Simulation summary

Compound	Space group	System	Method	Computed width of the largest electronic gap close to EF [eV]	Computed gap between the highest occupied and lowest unoccupied levels [eV]
InSbS	C2/m	-	HSE06+D3(BJ)	1.449	1.449
InAl₅P₂Sb₄	P1	indium-site cadmium, 1 in 4	TASK	1.305	0.000
In6NPAs4	C2	neutral P-on-As antisite (site 2 of 4), 36-atom cell	HISS	0.518	0.518
Mg₅PbGe₆O₁₈	P1	close pair	Hartree-Fock	10.61	10.61